First-principles data

formula  symmetry  system  functional  result
HfZrCGe  No. 187  neutral Zr-on-Ge antisite defect (next to 6 Hf), 32-site supercell, all Δμ = 0 relative to the elemental phases  PBEsol  formation energy E$_{f}$ 2.40 eV
CaAg$_{2}$In$_{2}$  No. 69  -  LDA  electronic density of states near the Fermi level (within about 0.4 eV) 0.443 states/eV per atom